Simulation summary

r2SCAN+rVV10 gives the band of the Ge-H stretch of GeH bonded to Ge and two Si (one mode per cell) at the reacting site after the step SnH4(g) → SnH3* + H* (at the two atoms of one dimer (bare Ge and bare Ge)) on otherwise H-passivated Si(001)-(2×1) surface (2.4 nm² surface cell) (remark: the product may have lower forms) a harmonic vibrational frequency of 2068 cm-1, a Morse estimate of the anharmonic vibrational wave number of 1987 cm-1 and a vibrational wavenumber in the harmonic approximation with hydrogen exchanged for deuterium of 1472 cm-1.

DFT-PBEsol gives the band of the symmetric C-H stretch of CH3 bonded to O (one mode per cell) at the reacting site after the step O-H* + Hf(MeCp)2Me(OMe) → O-Hf(MeCp)2(OMe)* + CH4 on OH-terminated α-cristobalite SiO2(101) with 4.9 single Si-OH groups per nm² (1.6 nm² surface cell) (remark: such values missed their lab check in r2SCAN+rVV10; the product may have lower forms) a harmonic vibrational frequency of 2923 cm-1.